When V2PdAuNi8 (space group P-4m2, tetragonal) is calculated with PET-OMat-S (machine-learned potential), the energy of mixing from VPdNi4 and VAuNi4 in the F-43m structure is -2.399 meV/atom.